Calculated properties

Mn₂CuGa in I4/mmm by r2SCAN → density 7.39 g/cm^3, cohesive energy 3.44 eV/atom, N(EF) 0.401 per eV per atom
InV₂O₆ in P2₁/m by r2SCAN → density 5.35 g/cm^3, energy relative to competing phases 50 meV/atom, cohesive energy 5.55 eV/atom
Y₂SbO₅ in P1̄ by r2SCAN+rVV10 → density 5.83 g/cm^3, energy relative to competing phases 49 meV/atom, cohesive energy 6.31 eV/atom
La₂NbO₄ in Cm by r2SCAN → density 6.64 g/cm^3, energy relative to competing phases 96 meV/atom, cohesive energy 6.87 eV/atom, N(EF) 0.12 per eV per atom
Al₂TiS₄ in Pnma by r2SCAN+rVV10 → density 2.90 g/cm^3, energy relative to competing phases 76 meV/atom, cohesive energy 4.84 eV/atom
GeAs2S5 in P-1 by r2SCAN+rVV10 → density 3.09 g/cm^3, energy relative to competing phases 45 meV/atom, cohesive energy 3.41 eV/atom
Mo₂O₅ in C2/c by r2SCAN+U → density 4.27 g/cm^3
ordered FeGa₁.₅Al₂.₅ in C2 by r2SCAN → density 4.68 g/cm^3, energy relative to competing phases 104 meV/atom, cohesive energy 3.64 eV/atom, N(EF) 0.10 per eV per atom
Y₂MnFeO₆ in P2₁/c by r2SCAN → density 5.69 g/cm^3, cohesive energy 6.23 eV/atom
MoSe4 in P21 by r2SCAN+rVV10 → density 5.44 g/cm^3, energy relative to competing phases 29 meV/atom, cohesive energy 3.78 eV/atom
PtZrIrS5 in Pm by r2SCAN+rVV10 → density 6.76 g/cm^3, energy relative to competing phases 53 meV/atom, cohesive energy 5.33 eV/atom, N(EF) 0.04 per eV per atom
Mg₄Co₈Si₁₆O₃₉(OCN)F₉ in P1 by r2SCAN+U+rVV10 → density 2.73 g/cm^3, energy relative to competing phases 38 meV/atom